Calculated properties

Sc$_4$V$_{23}$HgGe$_{24}$ (C2, No. 5) by DFT (r2SCAN) => shear modulus 97 GPa, elastic modulus 235 GPa
CaCu$_2$Sn$_2$ (C2/m, No. 12) by DFT (r2SCAN) => shear modulus 31 GPa, elastic modulus 82 GPa
Y$_4$BCl$_5$ (C2/m, No. 12) by r2SCAN+rVV10 => shear modulus 24 GPa, elastic modulus 59 GPa
TiGa2 (I41/amd) by DFT (r2SCAN) => shear modulus 76 GPa, elastic modulus 188 GPa
MnPt$_5$In (P4/mmm, No. 123) by DFT (r2SCAN) => shear modulus 69 GPa, elastic modulus 183 GPa
cubic strontium ferrate(IV) by DFT (r2SCAN) => shear modulus 105 GPa, elastic modulus 256 GPa
V3Co20B6 (Fm-3m) by DFT (r2SCAN) => shear modulus 117 GPa, elastic modulus 301 GPa
tetragonal silver thiogallate by DFT (PBEsol) => shear modulus 22 GPa, elastic modulus 60 GPa [experiment: shear modulus 19 GPa, Young's modulus 52 GPa]
BaCu$_4$S$_4$ (I4/m, No. 87) by DFT (r2SCAN) => shear modulus 27 GPa, elastic modulus 72 GPa
Hf$_3$ZrN$_2$ (C2/m, No. 12) by DFT (r2SCAN) => shear modulus 99 GPa, elastic modulus 251 GPa
DyMo4Tc2Se8 (P-1) by DFT (r2SCAN) => shear modulus 42 GPa, elastic modulus 107 GPa
NdCu3Fe4O12 (Im-3) by r2SCAN+U => shear modulus 103 GPa, elastic modulus 266 GPa